potassium promethium actinium sulfide K3PmAc2S6 (C2/m, no. 12) by r2SCAN+rVV10 => average electron effective mass 0.61 m_e
CsNa(SH)2 (I4/m) by r2SCAN => average electron effective mass 0.41 m_e